First-principles data

Task: estimate the PBEsol on r²SCAN geometries result for vanadium diffusion via vacancies in ditantalum carbide (P-3m1) (occupying the Ta lattice site, associated with a missing Ta atom) (remark: not checked against measurements; activation energies built on it missed their lab check).
Answer: migration barrier within the (001) plane 3.26 eV, upper bound on the migration barrier for three-dimensional diffusion 4.69 eV and E_saddle,max (solute hops) − E_min (solute–vacancy pair) 3.23 eV

Q: What does r²SCAN give for Ta migration by the vacancy mechanism in V2N (P-31m) (on V's site, paired with a vacancy of V) (remark: not checked against measurements; activation energies built on it missed their lab check)?
A: The migration barrier within the (001) plane is 2.78 eV, the upper bound on the migration barrier for three-dimensional diffusion is 2.94 eV and the E_saddle,max (solute hops) − E_min (solute–vacancy pair) is 2.70 eV.

Task: estimate the r²SCAN result for in-plane migration of the substitutional P plus Al-site vacancy pair along the Σ3 (111)[1-10] symmetric tilt boundary of RhAl with the CsCl structure (remark: not checked against measurements).
Answer: migration barrier along [1-10] 1.64 eV, migration barrier along [11-2] 1.64 eV, excess migration barrier over bulk for the easiest direction -0.80 eV and migration barrier in the easiest direction minus the bulk's, plus the segregation energy -2.58 eV

Q: What does RPBE give for diffusion of the pair of substitutional Sb and a vacancy on Si sites along the coincidence interface of tetragonal MoSi2(110) with N-terminated TiN(111) (4:9 heterointerface supercell, azimuthal angle 0.1°, misfit strain of 0.9% and 0.6% accommodated in TiN) (remark: the same calculation in r2SCAN missed its lab check; an idealized interface)?
A: The migration barrier along [-111] is 2.28 eV, the activation energy for in-plane migration normal to [-111] is 2.28 eV, the excess migration barrier over bulk for the easiest direction is 1.39 eV and the migration barrier in the easiest direction minus the bulk's, plus the segregation energy is -0.43 eV.

Q: What does RPBE+D4 give for diffusion of the interstitial H along the coincidence interface of tetragonal MoSi2(110) with two sheets of graphene (4:13 coincidence cell, 13.9° rotation, graphene strained 2.1% and 1.8%) (remark: the same calculation in r2SCAN missed its lab check; an idealized interface)?
A: The migration barrier along [-111] is 0.64 eV, the activation energy for in-plane migration normal to [-111] is 0.64 eV, the excess migration barrier over bulk for the easiest direction is 0.17 eV and the migration barrier in the easiest direction minus the bulk's, plus the segregation energy is -0.87 eV.

Q: What does r²SCAN give for ruthenium diffusing interstitially in Ta4N5 (I4/m) (remark: not checked against measurements; a lower path may be missing)?
A: The migration barrier in all three dimensions is 4.05 eV and the formation energy of the highest transition state for Ru migration, referenced to bulk Ru is 7.63 eV.

Q: What does RPBE give for diffusion of the Ru self-interstitial along the coincidence interface of RuAl(110) with Ti-terminated TiN(111) (matched at 13:21 surface cells, rotated by 11.3°, TiN strained by 1.7% and -1.2%) (remark: the same calculation in r2SCAN missed its lab check; an idealized interface)?
A: The migration barrier along [001] is 1.07 eV, the migration barrier along [1-10] is 1.07 eV, the excess migration barrier over bulk for the easiest direction is 1.01 eV and the migration barrier in the easiest direction minus the bulk's, plus the segregation energy is -0.75 eV.

Task: estimate the RPBE on r²SCAN geometries result for silicon diffusing interstitially in Nb4N3 (I4/mmm) (remark: not checked against measurements).
Answer: migration barrier within the (001) plane 3.33 eV, upper bound on the migration barrier for three-dimensional diffusion 3.63 eV and formation energy of the highest transition state for Si migration, referenced to bulk Si 6.26 eV

Task: estimate the RPBE result for diffusion of the Ti self-interstitial along the Σ13 (510)[001] symmetric tilt grain boundary in rock-salt TiN (remark: not checked against measurements).
Answer: migration barrier along [001] 0.79 eV

Q: What does RPBE give for diffusion of the interstitial C along the Σ3 (112)[1-10] symmetric tilt grain boundary in fluorite CoSi2 (remark: not checked against measurements; some host atoms leave their sites in the lowest form)?
A: The migration barrier along [1-10] is 0.95 eV and the migration barrier along [11-1] is 1.60 eV.

Q: What does r²SCAN give for diffusion of the W self-interstitial along the (103)[010] symmetric tilt grain boundary in C11b WSi2 (remark: not checked against measurements)?
A: The migration barrier along [010] is 2.39 eV.

Q: What does r²SCAN give for osmium diffusion via vacancies in niobium trialuminide (I4/mmm) (occupying the Al lattice site, associated with a missing Al atom) (remark: not checked against measurements; activation energies built on it missed their lab check)?
A: The migration barrier within the (001) plane is 1.33 eV, the upper bound on the migration barrier for three-dimensional diffusion is 1.73 eV and the E_saddle,max (solute hops) − E_min (solute–vacancy pair) is 1.33 eV.